First-principles data

rev-vdW-DF2 predicts that subsurface interstitial O under the Al-terminated Al3Ta(110) surface (the most weakly bound atom of an adsorbed layer of 4.3 O atoms/nm² (3 per cell), with the others left on the surface, most stable site 2.15 to 5 Å deep) has a lowest of the three O normal-mode frequencies in a rigid host of 226 cm^-1, an O vibrational frequency (second highest of three modes, frozen lattice) of 260 cm^-1 and an O vibrational frequency (highest of three modes, frozen lattice) of 457 cm^-1.

DFT-r2SCAN gives a single O atom inserted into amorphous Ru₃₇Ta₃₇N₂₆ (in one cell, at the most stable site, with nearby atoms Ta 1.98, Ta 2.03, Ta 2.03, Ru 2.13 Å away) (remark: a learned potential made the glass) a lowest of the three normal-mode frequencies of oxygen in a rigid host of 374 cm^-1, a second-highest of the three vibrational frequencies of O in the frozen host of 547 cm^-1 and an O vibrational frequency (frozen host, highest of three modes) of 679 cm^-1.

rev-vdW-DF2 predicts that subsurface O_i in CuAl₂(001) (θ phase, Al termination) (1.4 × 10¹⁴ O atoms/cm², most stable position in the 2.15–5 Å depth range) has a lowest of the three O normal-mode frequencies in a rigid host of 353 cm^-1, an O vibrational frequency (second highest of three modes, frozen lattice) of 386 cm^-1 and an O vibrational frequency (highest of three modes, frozen lattice) of 501 cm^-1.

rev-vdW-DF2 gives atomic O on the Si-terminated tetragonal MoSi2(112) surface (the most weakly bound atom of an adsorbed layer of 4.8 O atoms/nm² (4 per cell), with the others left on the surface, most stable site) a lowest of the three O normal-mode frequencies in a rigid host of 306 cm^-1, an O vibrational frequency (second highest of three modes, frozen lattice) of 454 cm^-1 and an O vibrational frequency (highest of three modes, frozen lattice) of 605 cm^-1.

rev-vdW-DF2 predicts that the transition state for diffusion of O into the Ir(111) surface (1.7 O atoms/nm², between its most stable site up to 2.15 Å deep and that 2.15 to 4.3 Å deep) (remark: magnetic, but relaxed without spin; the saddle leads to a state with a displaced host atom) has a lower of the two O vibrational frequencies perpendicular to the path (host atoms fixed) of 537 cm^-1 and a wavenumber ν̃ of the higher of two localised O modes across the path in a static lattice of 614 cm^-1.

rev-vdW-DF2 gives an interstitial O atom in the subsurface layers of the Al/Ni-terminated NiAl(110) slab (1.4 × 10¹⁴ O atoms/cm², most stable position in the 2.15–4.3 Å depth range) a lowest of the three O normal-mode frequencies in a rigid host of 247 cm^-1, an O vibrational frequency (second highest of three modes, frozen lattice) of 419 cm^-1 and an O vibrational frequency (highest of three modes, frozen lattice) of 517 cm^-1.

rev-vdW-DF2 gives the TS for O penetration into the Al/Sc-terminated Al₃Sc(111) surface (the most weakly bound atom of an adsorbed layer of 10.3 O atoms/nm² (9 per cell), with the others left on the surface, between its most stable site up to 2.15 Å deep and that 2.15 to 4.3 Å deep) (remark: the layer reconstructs the surface, and other reconstructions may be lower) a lower of the two O vibrational frequencies perpendicular to the path (host atoms fixed) of 289 cm^-1 and a wavenumber ν̃ of the higher of two localised O modes across the path in a static lattice of 489 cm^-1.

rev-vdW-DF2 predicts that the transition state for diffusion of O into the Rh(111) surface (1.8 O atoms/nm², between its most stable site up to 2.15 Å deep and that 2.15 to 4.3 Å deep) has a lower of the two O vibrational frequencies perpendicular to the path (host atoms fixed) of 429 cm^-1 and a wavenumber ν̃ of the higher of two localised O modes across the path in a static lattice of 607 cm^-1.

rev-vdW-DF2 predicts that atomic oxygen incorporated interstitially just below the (111)-oriented Cu surface (O coverage of 2.0 atoms/nm², most favorable site at most 2.15 Å beneath the surface) has a lowest of the three O normal-mode frequencies in a rigid host of 281 cm^-1, an O vibrational frequency (second highest of three modes, frozen lattice) of 431 cm^-1 and an O vibrational frequency (highest of three modes, frozen lattice) of 434 cm^-1.

DFT-r2SCAN predicts that a single O atom inserted into amorphous TiSi (strongest binding site in one cell, Ti neighbor distances 1.92/1.97/2.04/2.05 Å) (remark: a most stable site has a host atom moved to another place, and a lower one may have been missed; a learned potential made the glass) has a lowest of the three normal-mode frequencies of oxygen in a rigid host of 340 cm^-1, a second-highest of the three vibrational frequencies of O in the frozen host of 384 cm^-1 and an O vibrational frequency (frozen host, highest of three modes) of 594 cm^-1.

rev-vdW-DF2 gives atomic O on the stepped Ru(10-15) surface (1.0 oxygen atoms per square nanometre, energetically most favourable site) a lowest of the three O normal-mode frequencies in a rigid host of 174 cm^-1, an O vibrational frequency (second highest of three modes, frozen lattice) of 411 cm^-1 and an O vibrational frequency (highest of three modes, frozen lattice) of 559 cm^-1.

rev-vdW-DF2 gives the transition state for diffusion of O into the Al-terminated RuAl(100) surface (1.4 O atoms/nm², between its most stable site on the surface and that up to 2.15 Å deep) a lower of the two O vibrational frequencies perpendicular to the path (host atoms fixed) of 309 cm^-1 and a wavenumber ν̃ of the higher of two localised O modes across the path in a static lattice of 607 cm^-1.